Simulation summary

the gas-phase reaction SbMe3 + NH3 → SbMe2(NH2) + CH4 was studied in PBE0-D3(BJ), where its transition-state imaginary wavenumber (magnitude) equals 834 1/cm, its N···H separation in the TS structure for the bond undergoing scission equals 1.138 Å, its Sb···C separation in the TS structure for the bond undergoing scission equals 2.726 Å, its C···H separation in the TS structure for the nascent bond equals 1.631 Å and its Sb···N separation in the TS structure for the nascent bond equals 2.205 Å.
the reaction cyclo[C(CH2CH3)(SiI)CHCHCHCH]* → (EtCp)* + SiI* on Si-terminated IrSi(011) (axes b < a < c) was studied in optB88-vdW//rev-vdW-DF2 (remark: the same calculation in rev-vdW-DF2 missed its lab check), where its activation energy (E_a) relative to the adsorbed reactant state equals 1.07 eV.
Within r²SCAN-D4//ωB97X-D3(BJ), the gas-phase dissociative electron attachment e⁻ + AlCl2(NEt2) → AlCl(NEt2)⁻ + Cl (remark: not checked against measurements) is found to have a 0 K thermochemical threshold energy of 3.44 eV.
Pca2₁ HfO₂ with In on 12.5% and Ta on 12.5% of the cation sites (cell relaxed to zero stress, single Hf₂₄In₄Ta₄O₆₄ SQS, lowest-energy polarization inversion path found with no imposed uniformity, 32 f.u.) was studied in r²SCAN+rVV10 (remark: not checked against measurements; the saddle is unconfirmed), where its polarization reversal barrier equals 50.3 meV per formula unit.
A C atom (in C4H10Al; bonded to 3 H and C; 2.7 Å above the adsorbate-free surface's top heavy atom) of the adsorbed product of the step O-H* + AlEt3 → O-AlEt2* + C2H6 on α-cristobalite SiO2(101) with 4.9 single silanols per nm² (coverage 0.61 per nm²) was studied in r²SCAN+rVV10 (remark: the product may have lower forms), where its C–H bond length equals 1.09 Å and its C–C bond length equals 1.54 Å.
Within r2SCAN, C trapped at a vacancy in Ti in P6₃/mmc (exposed to CH₄ and H₂ at 1 bar each, equilibrium vacancy population, compound formation suppressed) (remark: not checked against measurements; a site further from the vacancy may bind it more; beyond the dilute limit, so only a formal value) is found to have a log10 of the equilibrium concentration of dissolved C in atoms per host atom at 800 °C of -0.1.
The etch step PF3(g) → F (on 1 Ga) + PF2 (on 1 Ga and 1 N) (PF3 breaking its P-F bond) on bare GaN(10-10) (0.99 nm² cell) was studied in RPBE//r²SCAN+rVV10 (remark: not checked against measurements; the path starts from an adduct; the saddle covers only a later part of the step; the saddle covers only part of the step), where its E_a,rev equals 1.44 eV.
Within r2SCAN, a Ga atom (neighbours O at 1.82, 1.83 and 1.86 Å; H at 1.62 Å; nearest metal Ga at 3.06 Å; 1.62 Å from the defect) at an O vacancy holding two H (charge +2; as one H on metal and a hydroxyl; the missing O was bonded to 2 In and 1 Ga; nearest metals Ga at 1.8 Å, In at 2.3 Å, In at 2.4 Å, Ga at 3.2 Å and In at 3.4 Å) in InGaZnO₄ (amorphous, low density, 5.24 g/cm³) (remark: such values missed their lab check; a learned potential made the glass) is found to have a C_Q (e²qQ/h) of ⁷¹Ga of 10.4 MHz and an EFG asymmetry parameter η of 0.80.
Within PBEsol ΔSCF on r²SCAN geometries, Zn_Ti in antiferrodistortive SrTiO₃ (charge -2, atom: O with 1 Ti at 1.83 Å, 1 Zn at 2.05 Å and 4 Sr at 2.59 to 2.88 Å, 2.0 Å from the defect) (remark: such values missed their lab check) is found to have an O 1s core-level shift relative to the same site in the perfect crystal of -0.10 eV and a ΔE_B(O 1s) relative to the perfect-crystal O site average of -0.10 eV.
Ce-doped polar orthorhombic ZrO₂ (Pca2₁) with Ce on 6.25% of cation sites (single-domain (111) epitaxial film at -1% in-plane biaxial strain, single Zr₃₀Ce₂O₆₄ SQS, 1 ∥ long axis, 3 ∥ polarization defined relative to the fluorite phase) was studied in LDA (remark: not checked against measurements), where its stress-form piezoelectric constant (e33) equals -2.11 C/m², its stress-form piezoelectric constant (e31) equals -0.97 C/m², its stress-form piezoelectric constant (e32) equals -1.76 C/m², its stress-form piezoelectric constant (e15) equals -0.08 C/m² and its stress-form piezoelectric constant (e24) equals 0.81 C/m².
Within ωB97M-V//ωB97X-D3(BJ), gaseous 2-C4F8 (name: (E)-octafluoro-2-butene) is found to have a ΔE for cation relaxation from the neutral equilibrium structure of -0.67 eV.
Within HSE06-D3(BJ)//r²SCAN+rVV10, the etch step *Mg + *OH + HBr(g) → *Mg-Br + H2O(g) (HBr turning OH into H2O) on hydroxylated MgO(111), with 13.1 bridging OH per nm² (0.91 nm² surface cell) (remark: not checked against measurements) is found to have an overall reaction energy (isolated reactants to isolated products) of -0.67 eV.
A recoiling Si atom in Si₃N₄ (β-Si₃N₄ type, site 4-fold coordinated by N, 182-atom simulation cell at 0 K, initial velocity along [0.23 0.03 -0.26 1], 60° from head-on with a bonded atom, N lying 3.4 Å along the initial line of flight and 1.2 Å off it) was studied in r²SCAN molecular dynamics, where its max. PKA displacement (E_PKA = 11.9 eV) equals 1.82 Å, its max. PKA displacement (E_PKA = 14.3 eV) equals 2.03 Å, its max. PKA displacement (E_PKA = 17.2 eV) equals 2.22 Å, its max. PKA displacement (E_PKA = 20.6 eV) equals 2.41 Å, its max. PKA displacement (E_PKA = 24.8 eV) equals 2.63 Å and its max. PKA displacement (E_PKA = 29.7 eV) equals 2.95 Å.
Within rev-vdW-DF2, molybdenum replacing one host atom in the outermost plane of the ruthenium (10-11) surface is found to have a vertical position of Mo above the clean surface's outermost atoms of 0.04 Å, a Mo displacement from the ideal lattice site of 0.05 Å, a r(Mo–nearest Ru) of 2.56 Å, a Bader effective charge of Mo of 0.61 e and a largest host-lattice atomic displacement u_max of 0.03 Å.
the reaction Al(iPr-amd)* → Al* + iPr-amd* on Al-terminated θ-CuAl2(001) (iPr-amd: N,N'-diisopropylacetamidinate) was studied in optB88-vdW//rev-vdW-DF2 (remark: the same calculation in rev-vdW-DF2 missed its lab check; no saddle, as the path falls straight to the products), where its E_max(proposed path) − E(adsorbed reactant) equals 0.39 eV.
gaseous MnCp(CO)2(N2) was studied in PBE0-D3(BJ), where its closest Mn-C separation between the central atom and its ligands equals 1.779 Å, its longest Mn-C bond length, centre to ligand equals 2.145 Å, its R(Mn-N), central atom-ligand equals 1.845 Å, its IAO atomic charge at the Mn centre equals 0.59 e and its central-atom Mn charge from Bader charge analysis equals 0.99 e.